Calculated properties

DFT (PBEsol) predicts that ordered Cd0.8Hg0.2S (No. 156) (-1.6% uniaxial strain along [0001]) has an effective mass of electrons of 0.08 m_0.
DFT-LDA gives Ge1 O8 Si1 Zr2 (No. 82) an effective mass of electrons of 1.58 m_0.
AM05 gives CdMnS2 (Cm) an effective mass of electrons of 1.87 m_0.
GLLB-SC predicts that ordered Sn0.5Si0.5O2 (No. 14) (-1.2% biaxial strain in the (001) plane) has an effective mass of electrons of 0.36 m_0.
rev-vdW-DF2 gives Ge2 Sb1 Sc1 Te5 (No. 156) (+1.5% biaxial strain in the (0001) plane) an effective mass of electrons of 0.25 m_0.
DFT (PBEsol) gives LuAgV4O12 (lutetium silver vanadium oxide) (No. 2) (+1% biaxial strain in the (001) plane) (remark: doubtful) an effective mass of electrons of 2.47 m_0.
vdW-DF gives Cs1 F6 Ge1 Rb1 (No. 156) an effective mass of electrons of 0.81 m_0.
r2SCAN meta-GGA gives TaSbO5 (I4mm) (at 7.5 GPa) an effective mass of electrons of 1.24 m_0.
DFT (PBEsol) gives brownmillerite Sr2In2O5 (Ima2) (+0.8% uniaxial strain along [100]) an effective mass of electrons of 0.29 m_0.
DFT (PBEsol) gives As1 B3 O6 (No. 5) (+3% uniaxial strain along [001], other dimensions held) an effective mass of electrons of 1.43 m_0.
mBJ predicts that tin(IV) oxide (SnO2) (No. 180) (on the lattice of TiO2) has an effective mass of electrons of 0.52 m_0. In the lab, unstrained SnO2 (P42/mnm) shows an electron mass of 0.3 m_e (density-of-states).
DFT-LDA predicts that InScZnO4 (indium scandium zinc oxide) (No. 160) has an effective mass of electrons of 0.26 m_0.
DFT (PBEsol) predicts that ordered Ge0.2Si0.8C (No. 119) (remark: doubtful) has an effective mass of electrons of 0.29 m_0.
r2SCAN meta-GGA gives matlockite-type SrFCl (No. 129) (-1.5% uniaxial strain along [100]) an effective mass of electrons of 0.54 m_0.
LAK gives PbCP2H5I3 (Amm2) an effective mass of electrons of 0.33 m_0.
PBE+D3(BJ) predicts that Se (P3121) (-1% uniaxial strain along [11-20]) has an effective mass of electrons of 0.09 m_0.
DFT (PBEsol) gives cinnabar-type mercury(II) selenide an effective mass of electrons of 1.14 m_0. When HgSe (F-43m) is measured, the electron mass is 0.03 m_e (density-of-states).
DFT (PBE) gives Br2 Cl1 Cu1 Na2 (No. 156) an effective mass of electrons of 0.31 m_0.
DFT (PBEsol) predicts that Al5 C3 N1 (No. 194) has an effective mass of electrons of 0.34 m_0.
DFT (PBEsol) gives 3C-carborundum (No. 216) (-1.2% uniaxial strain along [001]) an effective mass of electrons of 0.29 m_0. Experimentally, unstrained SiC (zincblende, F-43m) has an electron mass of 0.31 m_e.
DFT (PBE) predicts that ordered Sc0.75In0.25N (No. 166) has an effective mass of electrons of 0.44 m_0.
DFT (PBEsol) predicts that aluminum orthoniobate (AlNbO4) (No. 88) has an effective mass of electrons of 1.75 m_0.
DFT (PBE) gives Cu2AlGaO4 (copper aluminum gallium oxide) (No. 164) (-2.4% biaxial strain in the (10-10) plane) an effective mass of electrons of 0.57 m_0.
GLLB-SC gives Ge3 Si2 Sn1 (No. 44) an effective mass of electrons of 0.26 m_0.
DFT (PBE) predicts that Al3 As1 Ga3 P5 (No. 1) (at 0.5 GPa) (remark: doubtful) has an effective mass of electrons of 0.47 m_0.
r2SCAN meta-GGA predicts that Cd2 Hg1 Mg2 Te6 Zn1 (No. 5) has an effective mass of electrons of 0.12 m_0.
DFT (PBE) gives ScNbO4 (P-4m2) (remark: doubtful) an effective mass of electrons of 0.61 m_0.
GFN1-xTB (tight binding) gives B2 N1 P1 (No. 187) (remark: doubtful: it relaxed to a cell whose proportions differ from the given one's by over 8%) an effective mass of electrons of 0.20 m_0.
DFT (PBEsol) gives Ge1 Hf2 O8 Ti1 (No. 3) (remark: doubtful) an effective mass of electrons of 1.13 m_0.
DFT (PBEsol) predicts that Ge1 Hf2 O8 Si1 (No. 82) has an effective mass of electrons of 1.20 m_0.
revPBE predicts that ordered Hf0.75Zr0.25Se2 (No. 25) (remark: doubtful: the gap is so narrow that the bands may be inverted) has an effective mass of electrons of 0.45 m_0.
DFT (PBE) predicts that C2 Hf1 Si1 (No. 8) (remark: doubtful) has an effective mass of electrons of 0.73 m_0.